{"formula": "Zr10In3Bi3", "sg": "P-62m, no. 189", "xc": "r2SCAN+rVV10", "formation energy from the elements [eV atom⁻¹]": -0.5}
{"formula": "AlGeO3", "sg": "P-31m", "xc": "r2SCAN meta-GGA", "net spin moment [μB/atom]": 0.0}
{"formula": "Y4RuCd", "sg": "F-43m, no. 216", "xc": "r2SCAN meta-GGA", "V/N [Å^3/atom]": 26}
{"formula": "La3Ta2N6", "sg": "I4/mmm, no. 139", "xc": "r2SCAN meta-GGA", "width of the transparency window above the lowest plasmon [eV]": 0.99, "energy width of the hyperbolic regime [eV]": 0.77, "chroma in the L*a*b* color space": 7, "lightness L*": 59.3, "a*": -7, "colour coordinate b*": -1}
{"formula": "Sc2In4O9", "sg": "P-3c1, no. 165", "xc": "HSE06 hybrid DFT", "formation energy from the elements [eV atom⁻¹]": -2.3}
{"formula": "orthorhombic copper cadmium germanium sulfide", "xc": "Boltzmann equation in r2SCAN+rVV10", "r2SCAN BTE coherent share of κ_lat at 300 K [%]": 2.92, "κ_lat anisotropy (most conductive over least conductive direction) at T = 300 K in r2SCAN with a dispersion correction": 1.37, "lattice thermal conductivity along the least conductive direction at 300 K (dispersion-corrected r2SCAN) [W m-1 K-1]": 3.59, "mean fractional phonon linewidth ⟨Γ/ω⟩ at T = 300 K from vdW-corrected r²SCAN [%]": 2.3, "directionally averaged lattice thermal conductivity κL at 300 K from the r2SCAN phonon BTE [W m-1 K-1]": 4.36}
{"formula": "La2Fe2S5", "sg": "Cmc2_1, no. 36", "xc": "HSE06 hybrid DFT", "theoretical smallest valence-to-conduction band separation at the same k-point [eV]": 2.00}
{"formula": "MnV2O5", "sg": "Cmcm, no. 63", "case": "temperature: 300", "xc": "Boltzmann equation in PET-OMat, on a structure that the potential relaxed and DFT didn't", "remark": "without scattering by spins", "Tr(κL)/3 at 300 K (BTE, ML interatomic potential) [W m-1 K-1]": 3.01, "κph at 300 K along the most thermally conductive direction, from the BTE using a machine learning potential (MLP) [W m-1 K-1]": 4.15, "κL along the lowest-κ direction at 300 K (MLIP, BTE) [W m-1 K-1]": 1.63, "ratio of maximum to minimum directional lattice thermal conductivity at 300 K from the Boltzmann transport equation with a machine learning interatomic potential": 2.55, "Tr(κL)/3 of the isotope-pure crystal at 300 K from the phonon Boltzmann equation with an ML interatomic potential [W m-1 K-1]": 3.01, "κ_lat (a axis, 300 K, MLIP-BTE) [W m-1 K-1]": 4.15}
{"formula": "Ti2VIn", "sg": "Cmcm, no. 63", "xc": "r2SCAN meta-GGA", "ρ_calc [g/cm³]": 6.15, "signed distance to the hull of all other phases (positive above) [meV atom⁻¹]": 22, "energy of cohesion [eV atom⁻¹]": 4.27, "density of states at the Fermi level [per eV per atom]": 0.59}
{"formula": "1T-hafnium diselenide", "xc": "Boltzmann equation in r2SCAN+D4", "r2SCAN BTE coherent share of κ_lat at 300 K [%]": 0.84, "directionally averaged lattice thermal conductivity κL at 300 K from the r2SCAN phonon BTE [W m-1 K-1]": 8.16, "mean fractional phonon linewidth ⟨Γ/ω⟩ at T = 300 K from vdW-corrected r²SCAN [%]": 2.9, "κ_lat along the lowest-conductivity axis (T = 300 K, BTE, r²SCAN) [W m-1 K-1]": 1.53, "κ_lat anisotropy (most conductive over least conductive direction) at T = 300 K in r2SCAN with a dispersion correction": 7.5}
{"formula": "tungsten (W)", "case": "(211) surface plane", "experiment": "W (bcc, Im-3m): mean surface energy = 2.8 J/m²", "xc": "r2SCAN meta-GGA", "E_surf [J m-2]": 3.7}
{"formula": "SrSnGeO5", "sg": "C2/c, no. 15", "xc": "r2SCAN with independent particles and HSE06's gap, at 589 nm", "birefringence at 589 nm (if below the direct band gap)": 0.037, "sub-direct-gap refractive index n(589 nm)": 1.82}
{"formula": "BaAuO2", "sg": "C2/m, no. 12", "xc": "r2SCANh", "formation energy from the elements [eV atom⁻¹]": -1.6}
{"formula": "BaCdO2", "sg": "Pnma, no. 62", "xc": "r2SCANh", "net spin moment [μB/atom]": 0.0}
{"formula": "imiterite (Ag2HgS2)", "sg": "P2_1/c, no. 14", "xc": "DD-r2SCANH with spin-orbit coupling", "offset of the lowest direct gap above the band gap computed with DD-r²SCANH [eV]": 0.00}
{"formula": "chalcopyrite silver aluminum telluride", "case": "gap: HSE06, wavelength: 334, period: 90, width: 27, height: 137", "xc": "r2SCAN with the gap of HSE06, with independent particles", "film RI at 334 nm": 3.43, "334 nm k value of the film": 1.16}
{"formula": "RbGd2CuS4", "sg": "Cmcm, no. 63", "xc": "Boltzmann equation in the hybrid HSE06", "remark": "without scattering by spins", "κph anisotropy ratio (max/min, 300 K, HSE06-BTE)": 1.86, "smallest principal value of the HSE06 BTE lattice thermal conductivity tensor at 300 K [W m-1 K-1]": 2.03, "orientation-averaged phonon thermal conductivity at 300 K calculated with the HSE06 hybrid functional [W m-1 K-1]": 2.64}
{"formula": "TiNb5C4", "sg": "C2/m, no. 12", "xc": "isotropic Eliashberg theory in r2SCAN", "isotropic Eliashberg Tc [K]": 0.1}
{"formula": "Sc4Se3S", "sg": "Cmmm", "xc": "r2SCAN meta-GGA", "room-temperature resistivity [μΩ-cm]": 58}
{"formula": "NdNi2Sb2", "sg": "P4/nmm, no. 129", "xc": "r2SCAN meta-GGA", "remark": "4f moments left out", "net spin moment [μB/atom]": 0.0}
{"formula": "Gd2MoO6", "sg": "C2/c, no. 15", "xc": "Boltzmann equation in the hybrid HSE06", "ratio of coherences' conductivity κC to total lattice thermal conductivity at 300 K (Boltzmann equation, HSE06) [%]": 23.15, "average fractional linewidth Γ/ω at T = 300 K from the HSE06 phonon BTE [%]": 2.66}
{"formula": "PdAu", "sg": "I4_1/amd, no. 141", "xc": "phonons alone in r2SCAN, at 300 K", "electron mean free path λ at 300 K (r2SCAN) [nm]": 55.9}
{"formula": "ErNiSn4", "sg": "Cmmm, no. 65", "case": "(041) surface plane, no spin", "xc": "r2SCAN meta-GGA", "E_surf [J m-2]": 0.7}
{"formula": "Cu3Mg2AsO6", "sg": "R-3c", "xc": "Kwant, on bands from HSE06 with spin-orbit coupling", "remark": "or less", "tunnel diode peak current density JP [log₁₀ of A/cm²]": -6}
{"formula": "olivine-type calcium orthogermanate", "xc": "r2SCAN meta-GGA", "formation energy from the elements [eV atom⁻¹]": -2.8}
{"formula": "BiZn2VO6", "sg": "P-1, no. 2", "xc": "r2SCAN+rVV10", "compression modulus [GPa]": 91}
{"formula": "ScHfSi2", "sg": "Amm2", "xc": "Eliashberg theory (on r2SCAN's linear response, with PBEsol's spin-orbit correction)", "Sommerfeld coefficient γ (r2SCAN, SOC-corrected where applicable) [mJ/(mol K²)]": 4.25, "anisotropic Eliashberg Tc (r2SCAN, with any spin-orbit correction) [K]": 0.0, "λe-ph": 0.23, "isotropic Eliashberg Tc [K]": 0.0, "electron–phonon coupling constant times mean square phonon energy (r2SCAN, including any spin–orbit correction) [meV²]": 205, "logarithmic moment ω_log of the Eliashberg spectral function at the r2SCAN level, after any spin-orbit correction [meV]": 23.5}
{"formula": "Ag2HgGeTe3S", "sg": "Cm, no. 8", "xc": "HSE06 hybrid DFT", "theoretical E_gap [eV]": 0.7}
{"formula": "Ba2ZnIn3", "sg": "Cm, no. 8", "xc": "r2SCAN+rVV10", "formation energy from the elements [eV atom⁻¹]": -0.6}
{"formula": "magnesium germanium nitride (MgGeN2)", "sg": "Pna2_1, no. 33", "case": "temperature: 300", "xc": "Boltzmann equation in PET-MAD, on a structure that the potential relaxed and DFT didn't", "relative coherence contribution to the lattice thermal conductivity at 300 K (BTE, machine-learned potential) [%]": 0.00, "relative contribution of four-phonon processes to the scattering of heat-carrying modes at 300 K, from the Boltzmann transport equation with a machine-learned potential [%]": 2.0, "phonon mean-free-path at a normalised accumulated thermal conductivity of 0.5 at 300 K (Peierls–Boltzmann equation, ML interatomic potential) [nm]": 264.7, "κ_lat (a axis, 300 K, MLIP-BTE) [W m-1 K-1]": 61.13, "lattice thermal conductivity κb at 300 K from BTE calculations with an ML potential [W m-1 K-1]": 59.89, "κph ∥ c (300 K, BTE, ML potential) [W m-1 K-1]": 67.58}
{"formula": "Cu6CoO8Cl", "sg": "Fm-3m", "xc": "r2SCAN+U", "formation energy from the elements [eV atom⁻¹]": -0.8}
{"formula": "chromium aluminum carbide MAX phase", "xc": "r2SCAN meta-GGA", "site magnetic moment (max.) [μ_B]": 1.32, "magnetization [T]": 0.00, "abs((N_↑ − N_↓)/(N_↑ + N_↓)) at EF [%]": 0.00, "E(lowest non-FM order) − E(FM) [meV per magnetic atom]": -76}